DFT results

r²SCAN run on cubic PdPt6Cu in Fm-3m finished: DOS(EF) = 1.17 per eV per atom
r²SCAN run on trigonal CaScCu2Si2 in P-3m1 finished: DOS(EF) = 0.46 per eV per atom
r²SCAN run on hexagonal TiMnP in P-62m finished: DOS(EF) = 0.49 per eV per atom
r²SCAN run on orthorhombic ordered Zr0.5Ti0.5Si2 in Amm2 finished: DOS(EF) = 0.19 per eV per atom